Simulation summary

PBEsol gives monoclinic Sr2CaO2I2 [C2/m, No. 12] an average distance from the Ca site to its 2 nearest neighbors of 2.188 Å.